{"compound": "Al2CuRh3", "space_group": "P4/mmm", "system": "point defect Ga_Al, 1 in 8", "method": "r2SCAN+SOC", "density of states N(E) averaged over approximately E_F ± 0.4 eV [states/eV per atom]": 0.547}
{"compound": "MoN", "space_group": "P6_3/mmc", "system": "neutral point defect Va_Mo (site 1 of 2), 32-atom cell, N-rich", "method": "MS2", "remark": "doubtful: it includes the strain energy of another functional's geometry", "ΔE_f [eV]": 0.55}